DFT results

InNbYC in P6₃mc, #186 was studied in SevenNet-0 (machine-learned potential), where its bulk modulus equals 107 GPa.
Within DFT (r2SCAN), simple cubic Sb is found to have a density of states within about 0.4 eV of the Fermi level of 0.488 states/eV per atom.
Ni₆CoMn in R3̄m, #166 was studied in DFT (PBE) (remark: doubtful: it includes the strain energy of another functional's geometry), where its formation energy equals 0.07 eV per atom.
Ta2AlGe in Immm (on the lattice of Ta2SiGe) was studied in DFT (PBEsol), where its density of states within about 0.2 eV of the Fermi level equals 0.445 states/eV per atom and its mean Fermi velocity equals 5.897 10⁵ m/s.